Calculated properties

a Ga vacancy containing 3 extra H near the interface of an amorphous Al₂O₃ film on amorphous InGa₃Zn₂O₈ (z = 2.2 Å into amorphous InGa₃Zn₂O₈, with z = 0 at interface 1) was studied in DFT (r2SCAN) (remark: one site in one model; shallow levels aren't counted; includes a wider rearrangement of the stack), where its stable charge with the Fermi level at the VBM of amorphous InGa3Zn2O8 equals 3 e and its stable charge with the Fermi level at the CBM of amorphous InGa3Zn2O8 equals 0.00 e.
an O-vacancy complex with 2 N in place of 2 neighboring O, near the interface between amorphous HfO₂ and the amorphous InGa₃Zn₂O₈ beneath it (z = 0.7 Å into amorphous InGa₃Zn₂O₈, with z = 0 at interface 1) was studied in HISS (remark: one site in one model; shallow levels aren't counted; the defect moves or rebonds away from this site; includes a wider rearrangement of the stack), where its stable charge with the Fermi level at the VBM of amorphous InGa3Zn2O8 equals 4 e and its stable charge with the Fermi level at the CBM of amorphous InGa3Zn2O8 equals 0.00 e.